Computed values

Compound	Case	Theory	Remark	Quadrupole coupling C_Q of ⁶⁷Zn [MHz]
amorphous mixed oxide of indium, gallium and zinc in the atomic proportions 1:3:6	Zn atom (bonded to 4 O and 1 H; to 4 O without the defect; 1.90 Å from the defect) at interstitial H (charge -1; as H on metal; nearest metals In at 1.8 Å, Zn at 1.9 Å, Zn at 2.5 Å, Zn at 3.0 Å and Zn at 3.0 Å)	HSE06 on r2SCAN geometries	such values missed their lab check; a learned potential made the glass; usually not the lowest form at this charge	15.2
gallium zinc oxide (amorphous, 1 Ga per 5 Zn)	Zn atom (bonded to 3 O at 1.88 to 1.90 Å), defect-free, melt-quenched sample 4	LAK on r2SCAN geometries	such values missed their lab check; a learned potential made the glass	57.7